Simulation summary

LiZn2GaSe4 [I-42m] was studied in MACE-MPA-0 (machine-learned potential), where its formation enthalpy equals -0.83 eV atom⁻¹. PuZn2 [Fd-3m] was studied in LDA (remark: doubtful: it includes the strain energy of another functional's geometry), where its formation enthalpy equals -0.16 eV atom⁻¹. A sheet of Sc2Se3 [R-3m] (1 layer) was studied in r2SCAN+D3(BJ), where its formation enthalpy equals -1.88 eV atom⁻¹. Within MACE-MPA-0 (machine-learned potential), Y2TiMnGa2B [Cm] is found to have a formation enthalpy of -0.38 eV atom⁻¹. A freestanding sheet of NbMoS2Se2 [Cm] (1L nanosheet) was studied in rev-vdW-DF2 (remark: doubtful: it includes the strain energy of another functional's geometry), where its formation enthalpy equals -0.84 eV atom⁻¹. CsAuF6 [R-3m] was studied in PBEsol+D3, where its formation enthalpy equals -1.58 eV atom⁻¹. Within vdW-DF2, RhNi3 [I4/mmm] (remark: doubtful: it includes the strain energy of another functional's geometry) is found to have a formation enthalpy of 0.12 eV atom⁻¹. Zr2TiN2 [C2/m] was studied in HSE06 (remark: doubtful: it includes the strain energy of another functional's geometry), where its formation enthalpy equals -1.59 eV atom⁻¹. Sr3Ga2P4 [C2/c] was studied in r2SCAN+D3(BJ) (remark: doubtful: it includes the strain energy of another functional's geometry), where its formation enthalpy equals -1.06 eV atom⁻¹. Ca2Zn3 [P4/mbm] was studied in PBEsol, where its formation enthalpy equals -0.16 eV atom⁻¹. V5Sb4 [I4/m] was studied in HSE06 (remark: doubtful: it includes the strain energy of another functional's geometry), where its formation enthalpy equals -0.21 eV atom⁻¹. Within HSE06+D3(BJ), a freestanding sheet of TaWS3Se [Pm] (1L nanosheet) (remark: doubtful: it includes the strain energy of another functional's geometry) is found to have a formation enthalpy of -0.88 eV atom⁻¹.